Calculated properties

[r2SCAN ΔSCF on r2SCAN+rVV10 geometries] pristine iridium (111) substrate, C atom (bonded to 3 H and C) of intact adsorbed BuSH, coverage 0.98 × 10¹⁴ cm⁻² (remark: not checked against measurements): core-level C 1s binding-energy shift (relative to C bonded to 3 H and C in gaseous BuSH, after adding the adsorbate-free surface's work function) = -0.86 eV, initial-state part of the C 1s shift (relative to C bonded to 3 H and C in gaseous BuSH, after adding the adsorbate-free surface's work function) = 0.96 eV, final-state (screening) part of the C 1s shift (relative to C bonded to 3 H and C in gaseous BuSH, after adding the adsorbate-free surface's work function) = -1.82 eV
[HSE06 ΔSCF on r2SCAN+rVV10 geometries] pristine wurtzite ZnO(10-10), C atom (in C3H8N; bonded to 2 H, N and C) of the adsorbed product of the step Hf(NEtMe)4 → Hf(NEtMe)3* + NEtMe*, coverage 0.75 × 10¹⁴ cm⁻² (remark: not checked against measurements; the product may have lower forms): C 1s CLS relative to C bonded to 2 H, one N and one C in an isolated Hf(NEtMe)4 molecule = -0.71 eV
[PBEsol ΔSCF on r2SCAN+rVV10 geometries] Si(100)-(2×1), with one Cl on each dimer atom, C atom (in C4H10AlO; bonded to 3 H and C; one of 2 alike) of reacted AlMe2(OiPr) (split into C4H10AlClO (with Cl from the slab, with no bond to the surface) and CH3 (on Si)), coverage 0.85 per nm² (remark: not checked against measurements; other products may be lower): C 1s ΔBE relative to C bound to 3 H and C in gas-phase DMAI = -0.88 eV
[PBEsol ΔSCF on r2SCAN+rVV10 geometries] bare Rh(111), C atom (bonded to 3 H, and to Rh of the surface) of intact adsorbed AlMe2Cl, coverage 1.01 per nm² (remark: not checked against measurements; partly dissociated, with a bond stretched by over 18%; at best metastable, as a reacted form is lower): C 1s binding energy plus the adsorbate-free surface's work function, minus the 1s binding energy of C bonded to 3 H and Al in gaseous AlMe2Cl = -1.10 eV
[HSE06 ΔSCF on r2SCAN+rVV10 geometries] bare α-Al2O3(0001), C atom (bonded to 3 H and C; one of 2 alike) of intact adsorbed ZnEt2, coverage 0.73 per nm² (remark: not checked against measurements; at best metastable, as a reacted form is lower): core-level C 1s binding-energy shift (relative to C bonded to 3 H and C in gaseous ZnEt2) = -0.18 eV
[HSE06 ΔSCF on r2SCAN+rVV10 geometries] silanol-terminated SiO2 (α-cristobalite, (101) face) with 4.9 single ≡Si–OH sites per nm², C atom (in a molecule with no bond to the surface; bonded to H, N and C; one of 2 alike) of intact adsorbed pyrrole, coverage 0.61 × 10¹⁴ cm⁻² (remark: not checked against measurements): core-level C 1s binding-energy shift (relative to C bonded to H, N and C in gaseous pyrrole) = -0.13 eV
[HSE06 ΔSCF on r2SCAN+rVV10 geometries] pristine Si0.5Ge0.5(100) with buckled dimers in a p(2×2) arrangement, C atom (bonded to H, N and C; one of 2 alike) of intact adsorbed pyridine, coverage 0.82 × 10¹⁴ cm⁻² (remark: not checked against measurements; one random arrangement of the alloy; less sure, as electrons probably drifted into a level that the hole pulls down): core-level C 1s binding-energy shift (relative to C bonded to H, N and C in gaseous pyridine) = -0.36 eV
[HSE06 ΔSCF on r2SCAN+rVV10 geometries] bare GaAs (110) substrate, C atom (bonded to 2 O and C) of intact adsorbed acetic acid, coverage 0.74 × 10¹⁴ cm⁻² (remark: not checked against measurements; less sure, as electrons probably drifted into a level that the hole pulls down): ΔEB(C 1s) relative to C coordinated by 2 O and one C in AcOH gas = -1.43 eV
[r2SCAN ΔSCF] monoclinic ZrO2, C in an interstitial position, charge +2, atom: C with 2 O at 1.31 to 1.33 Å and 2 Zr at 2.37 to 2.64 Å, part of the defect (remark: such values missed their lab check; less sure, as charge may have moved towards the hole): C 1s XPS chemical shift vs. interstitial C (q = +4) = -3.63 eV, final-state contribution to the C 1s core-level shift relative to interstitial C in charge state +4 = -0.42 eV
[r2SCAN ΔSCF on r2SCAN+rVV10 geometries] bare Pnma-NiSi(010) (shortest cell edge along b), C atom (bonded to 3 H and C) of intact adsorbed EtOH, coverage 0.89 × 10¹⁴ cm⁻² (remark: not checked against measurements; the thin slab distorts; the surface is metastable, as it has a lower form; the hole is probably overscreened in this small cell): core-level C 1s binding-energy shift (relative to C bonded to 3 H and C in gaseous EtOH, after adding the adsorbate-free surface's work function) = -0.39 eV, final-state (screening) part of the C 1s shift (relative to C bonded to 3 H and C in gaseous EtOH, after adding the adsorbate-free surface's work function) = -1.86 eV
[HSE06 ΔSCF] nitrided SiO2 on the polar faces of 4H-SiC, C atom (bonded to 4 Si at 1.87 to 1.93 Å; 1.9 Å from the defect's centre; 1.3 Å into the 4H-SiC from the interface at the Si face (0001) of 4H-SiC) at a Si dangling bond (backed by three C) (charge 0; spin moment 1 μB; 0.7 Å into the 4H-SiC from the interface at the Si face (0001) of 4H-SiC) in a stack (remark: atoms' shifts narrowly missed their lab check; one small model of the interface; the mean of any spin-split line): XPS binding-energy shift of C 1s from the same atom's defect-free value = 0.04 eV
[r2SCAN ΔSCF on r2SCAN+rVV10 geometries] amorphous InGaZnO4 surface with OH at an areal density of 6.9 nm⁻², C atom (in C3H8AlO2; bonded to 3 H and C; one of 2 alike) of the adsorbed product of the step O-AlMe(OiPr)* + H2O → O-Al(OH)(OiPr)* + CH4 (earlier: AlMe2(OiPr) monomer binds at O-H and loses Me as CH4), coverage 0.86 × 10¹⁴ cm⁻² (remark: not checked against measurements; one small patch, and a learned potential made the glass; the surface is metastable, as it has a lower form; the product may have lower forms): C 1s ΔBE relative to C bound to 3 H and C in gas-phase DMAI = -0.54 eV, initial-state part of the C 1s shift (relative to C bonded to 3 H and C in gaseous AlMe2(OiPr)) = 0.26 eV, final-state (screening) part of the C 1s shift (relative to C bonded to 3 H and C in gaseous AlMe2(OiPr)) = -0.80 eV